[r²SCAN] LaNiAl6 (space group P4/mmm), (113) surface, no spin: work function φ = 4.17 eV
[r2SCAN+rVV10] SnHf2Sb3(110) (space group P-4m2): work function φ = 4.54 eV
[r2SCAN+rVV10] Nb4SiTe4 (space group Pbam), (110) surface: work function φ = 5.02 eV
[r²SCAN] Cr3Ir7 (space group C2/m), (001) surface: work function φ = 4.45 eV
[r²SCAN] Fe7Ga3 (space group R-3m), (0001) surface: work function φ = 4.29 eV
[r2SCAN+rVV10] B2 ScIr (space group Pm-3m), (211) surface: work function φ = 3.58 eV
[r²SCAN] Na2CuIn2 (space group R-3m), (10-11) surface: work function φ = 2.60 eV
[r²SCAN] Cr2Er2C3(001) (space group C2/m): work function φ = 2.58 eV